{"formula": "HfSe2", "sg": "P63/mmc", "case": "at 2 GPa", "xc": "r²SCAN", "remark": "doubtful: it includes the strain energy of another functional's geometry", "enthalpy difference with respect to the octahedral 1T structure [meV/atom]": 202.7}